Simulation summary

1. solid Cd2(C7H14NS2)4 (C7H14NS2 has SMILES CC(C)N(C(=S)[S-])C(C)C), molecular crystal, space group P21/c, 2 formula units per primitive cell: rev-vdW-DF2 average Cd-S bond distance 2.649 Å, shortest S···H contact between neighbouring molecules 2.75 Å, closest approach of hydrogen atoms in different molecules 2.11 Å, shortest S···C contact between neighbouring molecules 3.52 Å, shortest Cd···C contact between neighbouring molecules 4.00 Å